formula, system, functional, remark, result
a-Si3N4 with 4.3 NH2/nm² and 4.3 NH/nm², "reaction N-H* + HfCpCl3 → N-Hf(C5H5)Cl2* + HCl (HfCpCl3 = trichloro(cyclopentadienyl)hafnium), 1.16 nm² supercell", HSE06-D3(BJ)//r²SCAN+rVV10, r2SCAN+rVV10 missed its lab check on barriers; its edge-sharing tetrahedra may be unusually reactive; one patch of a glass that a learned potential made; the slab has a lower form, barrier height measured from the adsorbed state 0.83 eV; ETS − E(separated reactants) -0.87 eV; highest energy barrier from a minimum lying on the path itself 1.03 eV
one Ca atom on free-standing monolayer 1H-WS2 with two neighbouring empty S columns, "where it lands, in a periodic sheet of 77 atoms", r²SCAN+rVV10, -, E_HOMO − E_vac (atom side) -4.83 eV; lowest unoccupied level relative to vacuum on the atom side -4.06 eV
Mg at the Σ13 (320)[001] symmetric tilt grain boundary in fcc Cu, "substituting for Cu, 4.34 solute atoms per nm²", PBEsol + Landauer transport, the same calculation in r2SCAN missed its lab check on pure metals' clean boundaries; may not be converged, RA_doped − RA_clean 0.045 fΩ m²; specific resistance 0.161 fΩ m²; mean electron reflection probability 15.8 %; Landauer–Büttiker conductance per unit area 0.9832 ×10¹⁵ S/m²
bare (100) face of TiN, "bis(ethylbenzene)molybdenum adsorbed on a full inhibitor layer of aniline (bound by aniline → C6H6N* + ½ H2; 4.5 per nm²), less one molecule per cell,, 1.78 nm² supercell", transition-state theory on optB88-vdW//r²SCAN+rVV10, not checked against measurements; a structure isn't fully relaxed; with estimated vibrations, "Arrhenius activation energy Ea,des for desorption of the intact molecule, T = 250 °C 1.01 eV; decadic logarithm of the molecular desorption rate constant in s⁻¹ at 150 °C 6.4; decadic logarithm of the molecular desorption rate constant in s⁻¹ at 250 °C 8.7; decadic logarithm of the molecular desorption rate constant in s⁻¹ at 350 °C 10.3"
"surface reaction HCO_ads → CO_ads + H_ads on NiSi(111), Ni/Si termination", -, r²SCAN+rVV10//rev-vdW-DF2, not checked against measurements, "reaction energy relative to isolated adsorbed species, without coadsorbate interactions 0.63 eV"
isolated system of one neutral strontium atom and one neutral mercury atom, "pair energy minus the sum of the isolated-atom energies, lowest state found", scalar-relativistic Hartree-Fock, not checked against measurements, potential energy of interaction with the atoms 1.4 Å apart 53.66 eV; potential energy of interaction with the atoms 1.5 Å apart 37.85 eV; potential energy of interaction with the atoms 1.6 Å apart 27.25 eV; potential energy of interaction with the atoms 1.8 Å apart 14.71 eV; potential energy of interaction with the atoms 2 Å apart 8.288 eV; potential energy of interaction with the atoms 2.2 Å apart 4.821 eV
electron ionization of gaseous PbCl with loss of a neutral chlorine atom to leave Pb⁺ + 2e⁻, -, ωB97M-V//ωB97X-D3(BJ), not checked against measurements, 0 K thermochemical limit for the reaction 10.22 eV
germanium, W at an interstitial site, HSE, this charge state isn't settled, "shortest W–Ge separation, defect charge +2 2.48 Å"
hydroxylated α-Al2O3(0001) with 15.3 bridging OH/nm², "reaction O-H* + InMe3 → O-InMe2* + CH4 (first ligand exchange), 1.37 nm² surface cell", transition-state theory on r²SCAN+rVV10, this method missed its lab check on barriers, "log₁₀ of the first-order rate constant for reaction from the adsorbed state, in s⁻¹, at 400 °C 6.3"
amorphous InGaZnO4, "Ga atom (bonded to 4 O at 1.84 to 1.92 Å), defect-free, quenched sample 8", r²SCAN, such values missed their lab check; a learned potential made the glass, quadrupole interaction constant C_Q of the ⁷¹Ga nucleus 20.4 MHz; asymmetry parameter η of the electric field gradient tensor 0.84
the reaction Nb(N(CH3)2)4* → Nb(N(CH3)2)3* + N(CH3)2* on Si-terminated NbSi2(10-12), -, harmonic transition-state theory on optB88-vdW//rev-vdW-DF2, the same calculation in rev-vdW-DF2 missed its lab check on barriers, "log10(k1/s⁻¹), forward step, T = 200 °C 9.5; log10(k1/s⁻¹), forward step, T = 300 °C 10.1; log10(k1/s⁻¹), forward step, T = 400 °C 10.5; log10 of the site-normalized backward rate constant in s⁻¹ at unit coverages, 300 °C -7.3"
amorphous SiO2 bearing 4.1 OH groups per square nanometer, "C atom (in C3H7Cl2Si; bonded to 2 H and 2 C) of the adsorbed product of the step O-H* + Si(nPr)Cl3 → O-Si(nPr)Cl2* + HCl, surface concentration Γ = 0.69 nm⁻²", HSE06 ΔSCF on r²SCAN+rVV10 geometries, "not checked against measurements; one small patch, and a learned potential made the glass; the surface is metastable, as it has a lower form; the product may have lower forms", core-level C 1s binding-energy shift (relative to C bonded to 2 H and 2 C in gaseous Si(nPr)Cl3) -0.53 eV